Simulation summary

HSE run on ferroelectric orthorhombic HfO₂, Al_Hf-Y_Hf associate, charge -1, spin 1/2, about C1 symmetry, nucleus: Hf with 7 O at 2.06 to 2.22 Å, 3.58 Å from the atom with the most spin (remark: this charge is never the stable one; the electron may be partly the host's own; the isotropic part lacks core polarization) finished: ¹⁷⁷Hf principal hyperfine coupling constant (smallest in magnitude) = -8.15 MHz, ¹⁷⁷Hf principal hyperfine coupling constant (middle by magnitude) = -8.79 MHz, ¹⁷⁷Hf HFC principal value A_ii (greatest in magnitude) = -9.08 MHz
rev-vdW-DF2 run on Hf(N(CH3)2)3(NH3)Cp adsorbed on Hf/N-terminated HfN(100) (remark: this method missed its lab check; some starts fell apart, so it may be short-lived) finished: ΔE_form (ref. Hf(s), CH₄(g), NH₃(g), H₂(g)) = 6.19 eV
r2SCAN with semicore states run on amorphous In-Ga-Zn oxide (In:Ga:Zn = 2:3:1), O atom (bonded to 1 In, 1 Ga and 1 Zn at 1.89 to 2.09 Å), defect-free, quenched sample 7 (remark: such values missed their lab check; a learned potential made the glass) finished: electric quadrupole coupling constant C_Q of the O-17 nucleus = -3.96 MHz
rev-vdW-DF2 run on H loss from C₂H₄* to give CH₂CH* and H* on the Si-terminated (210) facet of HfSi (axis convention b < c < a) (remark: not checked against measurements) finished: reaction energy relative to isolated adsorbed species, without coadsorbate interactions = -0.14 eV
r²SCAN run on amorphous indium zinc oxide with an atomic In:Zn ratio of 1:2, In atom (bonded to 6 O and 1 H; to 6 O without the defect; 1.96 Å from the defect) at interstitial H (charge -1; as H on metal; nearest metals Zn at 1.7 Å, Zn at 2.0 Å, In at 2.0 Å, In at 2.8 Å and Zn at 3.3 Å) (remark: such values missed their lab check, which had only other elements; a learned potential made the glass; it may ionize in a larger cell; usually not the lowest form at this charge) finished: nuclear quadrupole interaction constant C_Q(¹¹⁵In) = -94 MHz, asymmetry η_Q of the quadrupole coupling tensor = 0.69
r2SCAN+rVV10//rev-vdW-DF2 run on CH₃C(O)₂CHC(C)O_ads on rhodium (100) (remark: the same calculation in rev-vdW-DF2 missed its lab check) finished: E_f [CH₄(g)/H₂O(g)/H₂(g) reference] = 6.24 eV
r2SCAN on PBEsol geometries run on cubic Ta (space group Im-3m), osmium replacing tantalum at the 71-degree mixed (1/2)⟨111⟩ dislocation, b = 1/2⟨111⟩, ξ ∥ ⟨111⟩, (110) glide plane, defect repeated periodically every 8.5 Å along the line (remark: this method missed its lab check) finished: segregation energy to the dislocation, sign chosen so that positive means attraction = 0.18 eV
HSE06 on r2SCAN geometries run on amorphous In-Ga-Zn oxide (In:Ga:Zn = 1:4:1), metal atom (of those within 4 Å) whose 1s level changes most at interstitial H (charge +1) (remark: such values missed their lab check; a learned potential made the glass; some sites include a lasting rearrangement of the glass) finished: maximum absolute ⁷¹Ga quadrupolar coupling constant C_Q among 24 sites where that atom is Ga = 39.6 MHz, standard deviation (1σ) of the magnitude of the ⁷¹Ga quadrupolar coupling constant C_Q over 24 sites where that atom is Ga = 6.3 MHz, average absolute C_Q of ⁷¹Ga, 15 sites with 4 O neighbours = 19.4 MHz, average absolute C_Q of ⁷¹Ga, 9 sites with 5 O neighbours = 21.0 MHz
r2SCAN+rVV10 run on (111)-oriented bixbyite-phase Y₂O₃ with HBr adsorbed on its previously bare surface at an areal density of 4.6 nm⁻², lateral cell area of 1.94 nm² (remark: a rebuilt layer, which a real surface needn't reach) finished: vacuum level offset between the modified and unmodified surfaces (modified minus unmodified), referenced to the bulk-like region of the slab = 1.02 eV
r2SCAN+rVV10 run on free-standing (111) slab of monoclinic (P21/c) ZrO₂ with 6 cation layers, 2 substitutional Al (Zr site, central layers) and 1 V_O per 49 Å² supercell, clean slab (remark: not checked against measurements) finished: layer-resolved mean bond-vector change on doping, cation layer 1 from either surface, face-averaged = 0.04 angstrom, layer-resolved mean bond-vector change on doping, cation layer 2 from either surface, face-averaged = 0.15 angstrom, layer-resolved mean bond-vector change on doping, cation layer 3 from either surface, face-averaged = 0.30 angstrom
PBE0-D3(BJ)//ωB97X-D3(BJ) run on the gas-phase dissociative ionization e⁻ + SbMe2(tBu) → SbMe2⁺ + tBu + 2 e⁻ (remark: not checked against measurements) finished: thermochemical reaction threshold ΔE(0 K) = 9.55 eV
GGA-PBEsol run on BN (space group F-43m), Ni migration by the interstitial mechanism, path: the lowest for long-range travel, charge +2 (remark: a rival form or path lies close; not checked against measurements) finished: pressure derivative of the migration barrier, dE_m/dP = 1.8 Å^3, dE_m/dε for in-plane biaxial strain, (001) plane (ε > 0 in tension, min. over orientations) = -101 meV/%, dE_m/dε for in-plane biaxial strain, (001) plane (ε > 0 in tension, max. over orientations) = -52 meV/%, smallest signed change in migration barrier per unit tensile strain over all orientations, uniaxial stress along [110] = -208 meV/%, maximum strain derivative of the migration barrier over orientations, uniaxial stress along [110] (tensile strain positive) = 136 meV/%
rev-vdW-DF2//r2SCAN+rVV10 run on HNMe2 adsorbed on bare amorphous Al2O3, coverage 0.90 per nm², intact (remark: not checked against measurements; one small patch, and a learned potential made the glass) finished: E_slab+ads − E_slab − E_ads,free = -1.76 eV
DD-PBE0 on HSE06 geometries run on Si2N2O (space group Cmc21), Sc on Si's site, charge 0, spin 1/2, about C1 symmetry, nucleus: N with 3 Si at 1.72 to 1.73 Å, 2.76 Å from the atom with the most spin finished: a_iso(¹⁴N) = 1.40 MHz, dipolar hyperfine coupling T of ¹⁴N (A∥ = A_iso + 2T) = 1.97 MHz, C_Q(¹⁴N) = -1.97 MHz, spin density integrated over the atom's Voronoi cell = 0.032 electrons
optB88-vdW//rev-vdW-DF2 run on H-transfer step H₂O₂(ad) + hfac(ad) → OOH(ad) + hfacH(ad) on the (111) facet of Cu, Hhfac: hexafluoroacetylacetone (enol), hfac: hexafluoroacetylacetonate (remark: the same calculation in rev-vdW-DF2 missed its lab check; a lower minimum lies just before the saddle; the top lies below the separated reactants or products) finished: reaction barrier referenced to the separately adsorbed reactants = -0.04 eV
GGA-PBEsol run on HfO₂:Y (tetragonal P42/nmc, 6.25 cat.% Y, compensating V_O at 1.56% of O sites, dopants sequentially filling adjacent cation planes ⊥ polar-phase c axis), relaxed lattice, Hf₃₀Y₂O₆₃ simulation cell (remark: the same calculation in r2SCAN+rVV10 missed its lab check) finished: relative energy (polar Pca2_1 phase = 0) = 36.2 meV per formula unit